pristine (001) facet of m-HfO$_2$, Hf atom (bonded to 3 N and 5 C, and to 2 O of the surface) of intact adsorbed HfCp(NMe2)3, at a coverage of 0.95/nm² by PBEsol ΔSCF on r2SCAN+rVV10 geometries (remark: its lab check passed, but had no case like this; the surface is metastable, as it has a lower form; partly dissociated, with a bond stretched by over 18%; a bond of the surface opens; less sure for a transition metal in a compound) -> core-level Hf 4f7/2 binding-energy shift (relative to the substrate's own line) -0.71 eV